Rb4Cl3F in Pm-3m, #221 | PET-OMAD-S (machine-learned potential) (remark: doubtful: the cell and its end members may not have kept one structure) | RbCl–RbF mixing energy (Fm-3m endmembers as reference): 58.72 meV atom⁻¹